Calculated properties

When Sr2Rh4Sn3Sb (space group No. 21) is calculated with r2SCAN meta-GGA, the N(E) within ~0.4 eV of E_F is 0.532 states/eV per atom.
When Mg substituting for In in In2GaAl3Sb6 (space group P2) (1 in 4) is calculated with HSE06 hybrid DFT, the calculated largest spacing between adjacent energy levels near the Fermi level is 1.110 eV and the calculated ε(lowest unoccupied) − ε(highest occupied) is 0.000 eV.
We ran optB88-vdW on Ta2Rh (space group No. 140) (remark: doubtful: it includes the strain energy of another functional's geometry) and found that its ΔE_f is -0.29 eV per atom.
When Co_Ta^0 in TaIrCoAl (space group No. 99) (32-atom supercell, referenced to the pure elements) is calculated with AM05 (remark: doubtful: it includes the strain energy of another functional's geometry), the formation enthalpy is 0.65 eV.
We ran DFT (PBEsol) on a (010) slab of La6CuSe5 (space group No. 12) (film 19.1 angstroms in thickness) and found that its work function Φ is 2.73 eV.
When V_Ca^0 (next to 11 Au and 5 Sn) in Ca3Au8Sn3 (space group No. 2) (28-atom supercell, referenced to the pure elements) is calculated with DFT (PBEsol), the formation enthalpy is 3.20 eV.
We ran DFT (PBEsol) on a (110) slab of HfNbTi3C5 (space group No. 107) (film 8.8 angstroms in thickness) and found that its N(E) within ~0.2 eV of E_F is 0.238 states/eV per atom.
We ran HSE06 hybrid DFT on Ce_Sr in SrCu2O3 (space group No. 65) (substitution level 1/6) (remark: doubtful: it includes the strain energy of another functional's geometry) and found that its substitution energy E_sub is -2.59 eV.